Relaxed structures from a DFT study of these cases:
- interstitial Cl in Mo3Si (Pm-3n)
- Cl on Si's site in Mo3Si (Pm-3n)
- off-center Cl on Mo's site in Mo3Si (Pm-3n)

They can include metastable forms and reference structures, such as a clean host or a free molecule. Learned potentials proposed many of the starting structures, and made any amorphous part.

A periodic cell (ClMo162Si54), relaxed in r2SCAN:
217
Lattice="14.6531 0 0 0 14.6531 0 0 0 14.6531" pbc="T T T"
Si 9.691 0.008 0.03
Mo 6.107 2.45 0.002
Mo 3.687 2.461 0.001
Mo 8.53 2.462 0
Mo 10.953 2.485 0
Mo 13.404 2.489 0.019
Si 4.885 4.897 0
Si 9.753 4.897 0.002
Si 14.634 4.909 0
Mo 1.225 7.315 0.003
Mo 3.669 7.332 0
Mo 6.102 7.337 -0.001
Mo 8.539 7.329 0.003
Mo 10.972 7.307 0.004
Mo 13.42 7.314 0.007
Si 0.03 9.691 0.008
Si 9.766 9.762 0.002
Mo 1.251 12.138 0.015
Mo 10.977 12.199 0.004
Mo 13.405 11.897 0.16
Si 0.38 0.38 0.38
Mo 7.315 0.003 1.225
Mo 2.454 4.909 1.228
Mo 7.321 4.888 1.223
Mo 12.2 4.891 1.229
Mo 2.448 9.766 1.223
Mo 7.325 9.768 1.221
Mo 12.138 0.015 1.251
Mo 12.17 9.677 1.264
Mo 2.572 14.634 1.255
Mo 9.766 1.223 2.448
Si 7.332 2.446 2.448
Si 12.203 2.452 2.446
Mo 4.888 3.665 2.446
Mo 9.76 3.664 2.449
Mo 0.002 6.107 2.45
Mo 4.887 6.107 2.446
Si 2.448 7.332 2.446
Si 7.32 7.325 2.444
Mo 4.888 8.548 2.444
Mo 4.889 10.991 2.441
Mo 9.76 10.979 2.446
Si 7.331 12.209 2.442
Mo 4.902 13.429 2.449
Mo 4.909 1.228 2.454
Si 2.452 2.452 2.452
Mo 0.001 3.687 2.461
Mo 9.758 6.103 2.451
Si 12.203 7.296 2.462
Mo 0 8.53 2.462
Mo 9.75 8.537 2.456
Mo 0 10.953 2.485
Si 2.446 12.203 2.452
Si 12.197 12.194 2.481
Mo 0.019 13.404 2.489
Mo 9.762 13.421 2.452
Mo 14.634 1.255 2.572
Mo 2.461 0.001 3.687
Mo 7.332 0 3.669
Mo 2.446 4.888 3.665
Mo 7.323 4.886 3.666
Mo 12.206 4.88 3.671
Mo 12.202 9.748 3.682
Mo 2.449 9.76 3.664
Mo 7.324 9.767 3.663
Mo 12.205 14.648 3.67
Si 4.897 0 4.885
Mo 3.665 2.446 4.888
Mo 6.107 2.446 4.887
Mo 8.548 2.444 4.888
Mo 10.991 2.441 4.889
Mo 13.429 2.449 4.902
Mo 1.228 2.454 4.909
Si 0 4.885 4.897
Si 4.886 4.886 4.886
Si 9.766 4.883 4.889
Mo 1.223 7.321 4.888
Mo 3.666 7.323 4.886
Mo 6.106 7.327 4.886
Mo 8.545 7.323 4.89
Mo 10.986 7.322 4.893
Mo 13.431 7.316 4.897
Si 0.002 9.753 4.897
Si 4.889 9.766 4.883
Si 9.764 9.764 4.891
Mo 1.229 12.2 4.891
Mo 3.671 12.206 4.88
Mo 6.111 12.207 4.883
Mo 8.548 12.205 4.889
Mo 10.989 12.203 4.892
Mo 13.431 12.195 4.892
Si 0 14.634 4.909
Si 9.771 14.65 4.884
Mo 2.45 0.002 6.107
Mo 7.337 -0.001 6.102
Mo 2.446 4.887 6.107
Mo 7.327 4.886 6.106
Mo 12.207 4.883 6.111
Mo 2.451 9.758 6.103
Mo 7.329 9.765 6.105
Mo 12.207 9.76 6.117
Mo 12.207 14.65 6.109
Mo 0.003 1.225 7.315
Mo 4.888 1.223 7.321
Mo 9.768 1.221 7.325
Si 2.446 2.448 7.332
Si 7.325 2.444 7.32
Si 12.209 2.442 7.331
Mo 0 3.669 7.332
Mo 4.886 3.666 7.323
Mo 9.767 3.663 7.324
Mo -0.001 6.102 7.337
Mo 4.886 6.106 7.327
Mo 9.765 6.105 7.329
Si 2.444 7.32 7.325
Si 7.327 7.327 7.327
Si 12.209 7.323 7.331
Mo 0.003 8.539 7.329
Mo 4.89 8.545 7.323
Mo 9.767 8.546 7.33
Mo 0.004 10.972 7.307
Mo 4.893 10.986 7.322
Mo 9.77 10.988 7.329
Si 2.462 12.203 7.296
Si 7.331 12.209 7.323
Si 12.215 12.207 7.325
Mo 0.007 13.42 7.314
Mo 4.897 13.431 7.316
Mo 9.769 13.431 7.326
Mo 2.462 0 8.53
Mo 7.329 0.003 8.539
Mo 2.444 4.888 8.548
Mo 7.323 4.89 8.545
Mo 12.205 4.889 8.548
Mo 2.456 9.75 8.537
Mo 7.33 9.767 8.546
Mo 12.206 14.65 8.545
Mo 12.21 9.76 8.55
Si 0.008 0.03 9.691
Mo 1.264 12.17 9.677
Mo 3.682 12.202 9.748
Mo 13.451 12.197 9.734
Si 4.897 0.002 9.753
Si 9.762 0.002 9.766
Mo 1.223 2.448 9.766
Mo 3.664 2.449 9.76
Mo 10.979 2.446 9.76
Mo 6.103 2.451 9.758
Mo 8.537 2.456 9.75
Mo 13.421 2.452 9.762
Si 4.883 4.889 9.766
Si 9.764 4.891 9.764
Si 14.65 4.884 9.771
Mo 1.221 7.325 9.768
Mo 3.663 7.324 9.767
Mo 6.105 7.329 9.765
Mo 8.546 7.33 9.767
Mo 10.988 7.329 9.77
Mo 13.431 7.326 9.769
Si 0.002 9.766 9.762
Si 4.891 9.764 9.764
Si 9.771 9.771 9.771
Mo 6.117 12.207 9.76
Mo 8.55 12.21 9.76
Mo 10.997 12.209 9.758
Mo 2.485 0 10.953
Mo 7.307 0.004 10.972
Mo 12.199 0.004 10.977
Mo 2.441 4.889 10.991
Mo 7.322 4.893 10.986
Mo 12.203 4.892 10.989
Mo 2.446 9.76 10.979
Mo 7.329 9.77 10.988
Mo 12.209 9.758 10.997
Mo 0.16 13.405 11.897
Mo 0.015 1.251 12.138
Mo 4.891 1.229 12.2
Mo 9.677 1.264 12.17
Si 2.452 2.446 12.203
Si 7.296 2.462 12.203
Si 12.194 2.481 12.197
Mo 4.88 3.671 12.206
Mo 9.748 3.682 12.202
Mo 14.648 3.67 12.205
Mo 4.883 6.111 12.207
Mo 9.76 6.117 12.207
Mo 14.65 6.109 12.207
Si 2.442 7.331 12.209
Si 7.323 7.331 12.209
Si 12.207 7.325 12.215
Mo 4.889 8.548 12.205
Mo 14.65 8.545 12.206
Mo 9.76 8.55 12.21
Mo 0.004 10.977 12.199
Mo 4.892 10.989 12.203
Mo 9.758 10.997 12.209
Si 2.481 12.197 12.194
Si 7.325 12.215 12.207
Si 12.165 12.165 12.165
Mo 4.892 13.431 12.195
Mo 9.734 13.451 12.197
Mo 2.489 0.019 13.404
Mo 7.314 0.007 13.42
Mo 11.897 0.16 13.405
Mo 2.449 4.902 13.429
Mo 7.316 4.897 13.431
Mo 12.195 4.892 13.431
Mo 2.452 9.762 13.421
Mo 7.326 9.769 13.431
Mo 12.197 9.734 13.451
Cl 13.865 13.865 13.865
Si 4.909 0 14.634
Mo 1.255 2.572 14.634
Si 4.884 9.771 14.65
Mo 3.67 12.205 14.648
Mo 6.109 12.207 14.65
Mo 8.545 12.206 14.65

A periodic cell (ClMo162Si54), relaxed in r2SCAN:
217
Lattice="14.6531 0 0 0 14.6531 0 0 0 14.6531" pbc="T T T"
Si 4.886 9.764 0
Mo 6.105 12.206 0.002
Mo 8.547 12.207 -0.001
Mo 7.419 4.925 1.178
Mo 12.204 4.895 1.214
Mo 2.428 4.957 1.192
Mo 2.44 9.78 1.217
Mo 7.327 9.771 1.221
Mo 12.207 9.774 1.22
Mo 2.461 14.524 1.187
Mo 7.329 14.648 1.219
Mo 12.186 14.641 1.215
Si 2.061 2.063 2.063
Mo 5.199 3.69 2.281
Mo 4.957 1.192 2.427
Mo 9.78 1.217 2.439
Si 7.404 2.412 2.434
Si 12.186 2.461 2.442
Mo 9.781 3.676 2.435
Mo 14.606 3.691 2.423
Mo 4.897 6.118 2.438
Mo 9.788 6.123 2.438
Mo 14.611 6.142 2.443
Si 7.333 7.329 2.44
Si 12.198 7.342 2.44
Si 2.435 7.403 2.413
Mo 4.89 8.55 2.445
Mo 9.767 8.556 2.439
Mo 14.633 8.565 2.443
Mo 4.888 10.986 2.446
Mo 9.758 10.993 2.443
Mo 14.646 10.988 2.44
Si 7.324 12.211 2.446
Si 12.198 12.21 2.442
Mo 4.89 13.425 2.447
Mo 9.763 13.426 2.442
Mo 14.634 13.408 2.441
Mo 14.523 1.187 2.461
Si 2.442 12.186 2.461
Cl 3.232 3.228 3.229
Mo 7.361 4.899 3.644
Mo 12.204 4.9 3.664
Mo 2.283 5.197 3.691
Mo 2.435 9.781 3.676
Mo 7.326 9.769 3.665
Mo 12.198 9.779 3.664
Mo 2.423 14.606 3.692
Mo 7.333 14.643 3.674
Mo 12.193 14.646 3.667
Si 9.764 0 4.886
Mo 6.118 2.438 4.896
Mo 8.55 2.445 4.89
Mo 10.986 2.446 4.888
Mo 13.425 2.447 4.89
Si 4.93 4.93 4.93
Si 9.771 4.888 4.881
Si 14.614 4.901 4.898
Mo 6.099 7.338 4.886
Mo 8.545 7.335 4.885
Mo 10.978 7.336 4.888
Mo 13.414 7.347 4.893
Mo 1.178 7.418 4.925
Mo 3.644 7.361 4.899
Si 4.881 9.77 4.888
Si 9.764 9.772 4.886
Si 14.633 9.799 4.893
Mo 1.214 12.204 4.895
Mo 3.664 12.203 4.9
Mo 6.107 12.203 4.892
Mo 8.547 12.206 4.89
Mo 10.984 12.212 4.888
Mo 13.424 12.215 4.889
Si 4.898 14.614 4.901
Si 14.649 14.643 4.892
Mo 1.191 2.427 4.958
Mo 3.689 2.283 5.199
Mo 12.206 0.001 6.105
Mo 2.438 4.896 6.118
Mo 7.338 4.886 6.098
Mo 12.203 4.892 6.107
Mo 2.438 9.788 6.123
Mo 7.325 9.766 6.107
Mo 12.202 9.774 6.11
Mo 2.443 14.61 6.142
Mo 7.335 14.649 6.117
Mo 9.77 1.221 7.327
Mo 14.647 1.219 7.329
Si 7.329 2.44 7.333
Si 12.211 2.446 7.324
Mo 9.769 3.665 7.326
Mo 14.643 3.674 7.333
Mo 4.886 6.098 7.338
Mo 9.766 6.107 7.325
Mo 14.649 6.117 7.335
Si 2.44 7.334 7.329
Si 7.325 7.325 7.325
Si 12.204 7.331 7.331
Mo 4.885 8.545 7.335
Mo 9.765 8.55 7.328
Mo 14.64 8.558 7.345
Mo 4.888 10.978 7.336
Mo 9.767 10.99 7.33
Mo 14.644 10.992 7.337
Si 2.44 12.198 7.342
Si 7.331 12.204 7.331
Si 12.206 12.212 7.329
Mo 4.893 13.414 7.347
Mo 9.771 13.432 7.328
Mo 14.646 13.431 7.335
Mo 4.925 1.178 7.419
Si 2.412 2.435 7.405
Mo 4.898 3.644 7.361
Mo 12.207 -0.001 8.547
Mo 7.335 4.885 8.545
Mo 12.206 4.89 8.547
Mo 7.328 9.765 8.55
Mo 2.445 4.89 8.55
Mo 2.439 9.767 8.556
Mo 12.205 9.772 8.55
Mo 2.442 14.633 8.565
Mo 7.345 14.64 8.558
Mo 1.217 2.44 9.781
Mo 3.676 2.435 9.781
Mo 6.123 2.438 9.788
Mo 8.556 2.439 9.767
Mo 10.993 2.443 9.758
Mo 13.426 2.442 9.764
Si 0 4.886 9.764
Si 4.888 4.881 9.771
Si 9.772 4.886 9.764
Mo 1.221 7.327 9.771
Mo 3.665 7.326 9.769
Mo 6.107 7.325 9.766
Mo 8.55 7.328 9.765
Mo 10.99 7.33 9.767
Mo 13.432 7.328 9.771
Si 4.886 9.764 9.772
Si 9.768 9.768 9.768
Si 14.651 9.77 9.775
Mo 1.22 12.207 9.774
Mo 3.664 12.198 9.779
Mo 6.11 12.202 9.774
Mo 8.55 12.205 9.772
Mo 10.989 12.209 9.768
Mo 13.43 12.209 9.772
Si 4.893 14.633 9.799
Si 14.647 14.649 9.764
Si 9.775 14.651 9.77
Mo 2.446 4.888 10.986
Mo 7.336 4.888 10.978
Mo 12.212 4.888 10.984
Mo 2.443 9.759 10.993
Mo 7.33 9.767 10.99
Mo 12.209 9.769 10.989
Mo 2.44 14.646 10.988
Mo 7.337 14.644 10.992
Mo 12.208 14.65 10.988
Mo 4.895 1.214 12.204
Mo 9.774 1.22 12.207
Mo 14.641 1.215 12.186
Si 2.461 2.442 12.186
Si 7.343 2.44 12.198
Si 12.21 2.442 12.198
Mo 4.9 3.664 12.203
Mo 9.779 3.664 12.198
Mo 14.646 3.667 12.194
Mo 0.002 6.105 12.206
Mo 4.892 6.107 12.203
Mo 9.774 6.11 12.202
Si 2.446 7.324 12.211
Si 7.331 7.331 12.204
Si 12.212 7.329 12.206
Mo -0.001 8.547 12.207
Mo 4.89 8.547 12.206
Mo 9.772 8.55 12.205
Mo 4.888 10.984 12.212
Mo 9.769 10.989 12.209
Mo 14.65 10.988 12.208
Si 2.442 12.198 12.21
Si 7.329 12.206 12.212
Si 12.209 12.209 12.209
Mo 4.889 13.424 12.215
Mo 9.772 13.43 12.209
Mo 14.649 13.43 12.207
Mo 2.447 4.89 13.425
Mo 7.347 4.894 13.414
Mo 12.215 4.889 13.424
Mo 2.442 9.763 13.426
Mo 7.328 9.771 13.432
Mo 12.209 9.772 13.43
Mo 2.441 14.634 13.408
Mo 7.335 14.646 13.431
Mo 12.207 14.649 13.43
Mo 1.187 2.461 14.523
Mo 3.692 2.423 14.606
Mo 6.142 2.443 14.61
Mo 8.565 2.442 14.633
Mo 10.988 2.44 14.646
Mo 13.408 2.441 14.634
Si 4.901 4.898 14.614
Si 9.799 4.893 14.633
Si 14.643 4.892 14.649
Mo 1.219 7.329 14.648
Mo 3.674 7.333 14.643
Mo 6.117 7.335 14.649
Mo 8.558 7.345 14.64
Mo 10.993 7.337 14.644
Mo 13.431 7.335 14.646
Si 14.649 9.763 14.647
Mo 1.215 12.186 14.641
Mo 3.667 12.194 14.646
Mo 10.988 12.208 14.65
Mo 13.43 12.207 14.649
Si 4.892 14.649 14.643
Si 9.764 14.647 14.649
Si 14.643 14.643 14.643
Si 9.77 9.775 14.651
